Calculated properties

| compound | space group | case | functional | result |
|---|---|---|---|---|
| beta-manganese monoboride (001) surface | - | 4.1 Å thick | r²SCAN | near-Fermi-level density of states (DOS, window half-width ≈ 0.2 eV) 0.573 states/eV per atom; spin polarisation of the electronic states near the Fermi level -47.48 %; maximum spin magnetic moment on a single atom 3.455 μ_B |
| ordered Ta<sub>0.5</sub>Nb<sub>0.5</sub>Al<sub>3</sub> (010) surface | C2/m | 5.7 Å thick | r²SCAN | near-Fermi-level density of states (DOS, window half-width ≈ 0.2 eV) 0.557 states/eV per atom |
| C40 niobium disilicide | - | - | GGA-PBE | near-Fermi-level density of states (DOS, window half-width ≈ 0.2 eV) 0.390 states/eV per atom |
| fluorite-type LuH2 | Fm-3m | (110) surface, 7.1 Å film | revPBE+D3(BJ) | near-Fermi-level density of states (DOS, window half-width ≈ 0.2 eV) 0.253 states/eV per atom |